DFT results

[HSE06 on r²SCAN geometries] ZnS (F-43m), anti-phase boundary on the (110) plane, periodic faults 30 Å apart, after lateral sliding from ideal registry, at −3% strain along the plane normal, accounting for work done against the constant load (remark: not checked against measurements): calculated band gap reduction = 1.723 eV, valence band maximum relative to that of the perfect crystal = 1.344 eV, conduction band minimum relative to that of the pristine bulk = -0.378 eV, calculated band gap of the perfect crystal = 3.387 eV
[r²SCAN+rVV10] acetylacetone (enol) adsorbed on hydroxylated monoclinic ZrO2(-111), with 4.5 bridging OH per nm², not dissociated, surface concentration 0.75E14 cm-2 (remark: at best metastable, as a reacted form is lower in r2SCAN+rVV10; a bond of the surface opens): Bader net charge on the adsorbed molecule or its fragments = -0.18 e, adsorbate-induced shift of the vacuum level = -0.32 eV
[HSE06 (partly with r²SCAN force constants) + T-matrix and Boltzmann transport] cubic boron arsenide, Cu at the B position, q = -2, defect density 1×10²⁰ cm⁻³, without phonon-carrier scattering (remark: the same calculation in r2SCAN missed its lab check on dopants that give free carriers): thermal conductivity (lattice part, 200 K) = 204 W/mK, thermal conductivity (lattice part, 400 K) = 127 W/mK, thermal conductivity (lattice part, 600 K) = 101 W/mK
[B2GP-PLYP-D3(BJ)//ωB97X-D3(BJ)] gas-phase dissociative electron attachment e⁻ + NiMe2 → NiMe⁻ + CH3 (remark: not checked against measurements; a ground state's spin is unsure): thermochemical threshold at 0 K = 1.60 eV
[PBEsol ΔSCF on r²SCAN geometries] diamond cubic Si, point defect Y_i, charge +3, atom: Si with 4 Si at 2.31 to 2.52 Å and 1 Y at 2.61 Å, 2.6 Å from the defect (remark: such values missed their lab check; one k-point can split like atoms by about 0.3 eV; the frozen core may make Si's shifts 10 to 20% too large): Si 2p core-electron binding energy shift (ΔCEBE) relative to the pristine lattice = 1.32 eV
[DD-PBE0] F on O's site in amorphous In-Ga-Zn oxide (In:Ga:Zn = 3:1:1), at an O site originally bonded to Zn at 2.07 Å, In at 2.12 Å, In at 2.16 Å, In at 2.22 Å, Fermi level at the conduction band minimum, against ½F2 and ½O2 (remark: a learned potential made the glass; not checked against measurements; one site in one model): charged-state formation energy (q = +1) = -0.54 eV
[r²SCAN ΔSCF on r²SCAN+rVV10 geometries] clean (010)-oriented NiSi surface (Pnma convention, b shorter than a and c), O atom (in C3NiO3; bonded to C; one of 3 alike) of reacted Ni(CO)4 (split into C3NiO3 (on Ni and Si) and CO (on Ni)), surface coverage 0.89 nm⁻² (remark: its lab check passed, but had no case like this; the thin slab distorts; the surface is metastable, as it has a lower form; other products may be lower): O 1s core-level binding energy (CLBE, Fermi-level reference, aligned to one measured peak) = 532.83 eV
[r²SCAN + harmonic transition-state theory] NiAl (Pm-3m), interstitial P diffusion, p(P2) = 1 bar, dilute-solution approximation, compound formation neglected (remark: not checked against measurements): log₁₀ of the permeability Φ (atoms m⁻¹ s⁻¹) at 100 °C = -30.0, log₁₀ of the permeability Φ (atoms m⁻¹ s⁻¹) at 400 °C = -8.7, log₁₀ of the permeability Φ (atoms m⁻¹ s⁻¹) at 800 °C = 1.1